Computed values

RhSeTe2Y4 (No. 10); r2SCAN+rVV10; CIE 1976 lightness 64; CIELAB red-green coordinate a* -3; CIELAB b* -3; C*ab 4
NiW4Zr9 (No. 194); r²SCAN; CIE 1976 lightness 80; CIELAB red-green coordinate a* 1; CIELAB b* 2; C*ab 2
HoOsB4 (Pbam); r²SCAN; CIE 1976 lightness 69; CIELAB red-green coordinate a* 1; CIELAB b* -2; C*ab 2
Ir2Si2Sm (No. 129); r²SCAN; CIE 1976 lightness 76; CIELAB red-green coordinate a* -1; CIELAB b* 6; C*ab 6
Yb2Cd(BO3)2 (C2/m); r²SCAN; CIE 1976 lightness 34; CIELAB red-green coordinate a* 2; CIELAB b* -7; C*ab 8
Pd4S (P-421c); r²SCAN; CIE 1976 lightness 73; CIELAB red-green coordinate a* 5; CIELAB b* 0.00; C*ab 5
Ag4Ca2Mg3 (No. 64); r²SCAN; CIE 1976 lightness 93; CIELAB red-green coordinate a* 0.00; CIELAB b* 3; C*ab 3
Ca2Ga3GeZn4 (No. 115); r²SCAN; CIE 1976 lightness 79; CIELAB red-green coordinate a* -1; CIELAB b* 1; C*ab 1
EuHfRh2 (No. 123); r²SCAN; CIE 1976 lightness 74; CIELAB red-green coordinate a* 4; CIELAB b* 4; C*ab 5
BaPdS3Sc (No. 63); r²SCAN; CIE 1976 lightness 59; CIELAB red-green coordinate a* -1; CIELAB b* -10; C*ab 10
GaScY2 (No. 123); r²SCAN; CIE 1976 lightness 76; CIELAB red-green coordinate a* 1; CIELAB b* -2; C*ab 2
La2Ir4CuSi3 (P-4m2); r²SCAN; CIE 1976 lightness 78; CIELAB red-green coordinate a* -1; CIELAB b* 4; C*ab 4
MnRhIr2 (I4/mmm); r²SCAN; CIE 1976 lightness 86; CIELAB red-green coordinate a* 2; CIELAB b* 0.00; C*ab 2
Ba3Ni2P4 (No. 12); r²SCAN; CIE 1976 lightness 62; CIELAB red-green coordinate a* -1; CIELAB b* 0.00; C*ab 1
InPd8Si2 (No. 12); r²SCAN; CIE 1976 lightness 80; CIELAB red-green coordinate a* 1; CIELAB b* 7; C*ab 8
In4PtRhSc2 (No. 38); r²SCAN; CIE 1976 lightness 77; CIELAB red-green coordinate a* 1; CIELAB b* -3; C*ab 3
BGaPt3 (No. 11); r²SCAN; CIE 1976 lightness 77; CIELAB red-green coordinate a* -2; CIELAB b* 2; C*ab 3
AuBa2NZn (No. 11); r2SCAN+rVV10; CIE 1976 lightness 61; CIELAB red-green coordinate a* -3; CIELAB b* -5; C*ab 6
TiNi2B4 (Immm); r²SCAN; CIE 1976 lightness 78; CIELAB red-green coordinate a* 3; CIELAB b* 7; C*ab 8
Al7Ca (No. 225); r²SCAN; CIE 1976 lightness 93; CIELAB red-green coordinate a* 0.00; CIELAB b* -1; C*ab 1
Zr2SnSb3 (P-4m2); r²SCAN; CIE 1976 lightness 78; CIELAB red-green coordinate a* -2; CIELAB b* 1; C*ab 2
Ga3PtSr2Zn4 (No. 115); r²SCAN; CIE 1976 lightness 84; CIELAB red-green coordinate a* -6; CIELAB b* 7; C*ab 9
InNi5Sb (No. 123); r²SCAN; CIE 1976 lightness 83; CIELAB red-green coordinate a* 1; CIELAB b* 9; C*ab 9
Fe4NbW (No. 216); r²SCAN; CIE 1976 lightness 82; CIELAB red-green coordinate a* -1; CIELAB b* 2; C*ab 2
Cu2AgAl2 (P4/mbm); r²SCAN; CIE 1976 lightness 89; CIELAB red-green coordinate a* 0.00; CIELAB b* 0.00; C*ab 1
Nb5Ir (Cmmm); r²SCAN; CIE 1976 lightness 86; CIELAB red-green coordinate a* -1; CIELAB b* 8; C*ab 8
Al3Ge2La3Pt (No. 189); r²SCAN; CIE 1976 lightness 78; CIELAB red-green coordinate a* -2; CIELAB b* 1; C*ab 2
Ge2Y3Zn3 (No. 63); r²SCAN; CIE 1976 lightness 75; CIELAB red-green coordinate a* -2; CIELAB b* 8; C*ab 8
YCu2Zn2 (I4/mmm); r²SCAN; CIE 1976 lightness 89; CIELAB red-green coordinate a* -4; CIELAB b* 24; C*ab 24
NiSiAsP2 (Cm); r²SCAN; CIE 1976 lightness 73; CIELAB red-green coordinate a* -3; CIELAB b* 2; C*ab 3
LaScPt2Cu (I-4m2); r²SCAN; CIE 1976 lightness 72; CIELAB red-green coordinate a* 3; CIELAB b* 3; C*ab 4
AlNb4 (No. 69); r²SCAN; CIE 1976 lightness 82; CIELAB red-green coordinate a* 0.00; CIELAB b* 5; C*ab 5